First-principles data

melt-quenched amorphous Si–Mg–Y–Al–O–N (26.4 at.% Si, 7.2 at.% Mg, 4.7 at.% Y, 4.3 at.% Al, 25.3 at.% O and 32.1 at.% N) / r2SCAN+rVV10 (remark: a learned potential made the glass; this method failed its lab check; its conductivities tend to be low) / thermal conductivity (Allen-Feldman, 600 K) 1.34 W m-1 K-1
melt-quenched amorphous Sn–Ge–O (23.3 at.% Sn, 10 at.% Ge and 66.7 at.% O) / r2SCAN+rVV10 (remark: a learned potential made the glass; this method failed its lab check; its conductivities tend to be low) / thermal conductivity (Allen-Feldman, 100 K) 0.393 W m-1 K-1 / thermal conductivity (Allen-Feldman, 150 K) 0.519 W m-1 K-1 / thermal conductivity (Allen-Feldman, 200 K) 0.605 W m-1 K-1 / thermal conductivity (Allen-Feldman, 250 K) 0.665 W m-1 K-1 / thermal conductivity (Allen-Feldman, 400 K) 0.761 W m-1 K-1 / thermal conductivity (Allen-Feldman, 500 K) 0.791 W m-1 K-1
melt-quenched amorphous Sn–Zn–W–O (20.1 at.% Sn, 9.4 at.% Zn, 5.2 at.% W and 65.3 at.% O) / r2SCAN+rVV10 (remark: a learned potential made the glass; this method failed its lab check; its conductivities tend to be low) / thermal conductivity (Allen-Feldman, 100 K) 0.398 W m-1 K-1 / thermal conductivity (Allen-Feldman, 150 K) 0.524 W m-1 K-1 / thermal conductivity (Allen-Feldman, 200 K) 0.609 W m-1 K-1 / thermal conductivity (Allen-Feldman, 250 K) 0.669 W m-1 K-1 / thermal conductivity (Allen-Feldman, 400 K) 0.765 W m-1 K-1 / thermal conductivity (Allen-Feldman, 500 K) 0.795 W m-1 K-1
amorphous Ge31Se63Te6 / r2SCAN+rVV10 (remark: a learned potential made the glass; this method failed its lab check; its conductivities tend to be low) / thermal conductivity (Allen-Feldman, 100 K) 0.124 W m-1 K-1 / thermal conductivity (Allen-Feldman, 150 K) 0.133 W m-1 K-1 / thermal conductivity (Allen-Feldman, 200 K) 0.137 W m-1 K-1 / thermal conductivity (Allen-Feldman, 250 K) 0.139 W m-1 K-1 / thermal conductivity (Allen-Feldman, 400 K) 0.142 W m-1 K-1 / thermal conductivity (Allen-Feldman, 500 K) 0.143 W m-1 K-1